DFT results

When a C atom (bonded to O and Fe; the higher in binding energy of 2 such; one of 2 alike) of gaseous pentacarbonyliron (Fe(CO)5) (isolated molecular species) is calculated with r2SCAN on r2SCAN+rVV10 geometries, the initial-state Bader charge of C (no core hole) is 1.01 e and the net Bader charge of the core-ionized carbon atom, core-hole charge included is 0.46 e.
We ran vdW-DF2 on bis(hexafluoroacetylacetonato)palladium adsorbed on bare Cu(111) (coverage 0.67 per nm², intact) and found that its shortest bond length between an Pd atom of the adsorbate and an Cu atom of the surface is 2.70 Å.
When an N vacancy (charge -1; 1.5 Å into the amorphous Si3N4 from the interface at the Ga face (0001) of GaN; nearest its centre are H at 1.2 Å, Si at 1.5 Å and Si at 1.8 Å) in a stack of Si₃N₄/GaN (polar faces) is calculated with PBEsol on HSE06 geometries (remark: atoms' shifts narrowly missed their lab check; one small model of the interface; a bond of the stack has broken), the change in initial-state N 1s binding energy caused by the defect at one atom 2.8 Å from its centre is -0.30 eV, the change in initial-state N 1s binding energy caused by the defect at one atom 3.0 Å from its centre is -0.37 eV, the change in initial-state Ga 2p binding energy caused by the defect at one atom 3.1 Å from its centre is -0.57 eV, the change in initial-state N 1s binding energy caused by the defect at one atom 3.1 Å from its centre is -0.73 eV, the change in initial-state N 1s binding energy caused by the defect at one atom 3.3 Å from its centre is -0.50 eV and the change in initial-state Ga 2p binding energy caused by the defect at one atom 3.4 Å from its centre is -0.30 eV.
We ran r2SCAN ΔSCF on r2SCAN+rVV10 geometries on an N atom (bonded to 2 C and Si) of intact adsorbed SiH3(NiPr2) on clean TiN(100) (surface concentration Γ = 0.86 nm⁻²) (remark: not checked against measurements) and found that its initial-state part of the N 1s shift (relative to N bonded to 2 C and Si in gaseous SiH3(NiPr2), after adding the adsorbate-free surface's work function) is 0.48 eV.
When the reaction HCOOH* → HCO* + OH* on Ru(0001) precovered with 1.3 PhEt per nm² (1.59 nm² cell, PhEt: ethylbenzene) is calculated with r2SCAN+rVV10//rev-vdW-DF2 (remark: not checked against measurements; an adsorbed state may be short-lived), the ΔE_rxn (species adsorbed separately) is -0.80 eV.
When an In atom (neighbours O at 2.05, 2.12, 2.22 and 2.34 Å; nearest metal In at 3.24 Å; 3.77 Å from the defect) with the most spin in its sphere at an O vacancy holding one H (charge 0; as H on metal; the missing O was bonded to 3 In and 1 Zn; nearest metals Zn at 2.1 Å, In at 2.1 Å, In at 2.2 Å, In at 2.4 Å and In at 3.4 Å) in amorphous In-Zn oxide (In:Zn = 5:1) is calculated with HSE06 on r2SCAN geometries (remark: a learned potential made the glass; it may ionize in a larger cell; this form is never the stable one in HSE06), the s-orbital spin population in the atom's PAW sphere is 0.156 electrons, the p-electron spin moment of the atom within its PAW sphere is 0.086 electrons and the on-site d spin population (PAW sphere) is 0.002 electrons.
When wurtzite Ga₀.₇₅Sc₀.₂₅N with 2.08% B on the cation sublattice (zero external stress, random alloy modelled by one Ga₃₅Sc₁₂BN₄₈ SQS, no domain walls) is calculated with HSE06 (remark: not checked against measurements), the C11 is 310 GPa, the C12 is 141 GPa, the C13 is 120 GPa, the C33 is 272 GPa and the C44 is 87 GPa.
We ran a collision-limit estimate on ωB97M-V//PBE0-D3(BJ) on the gas-phase reaction Zn(acac)2(NHMe2) → Zn(acac)2 + HNMe2 (acac: acetylacetonato) (remark: not checked against measurements; at the collision or kT/h limit) and found that its upper bound on log10(k∞/s⁻¹) at 400 °C is 13.1.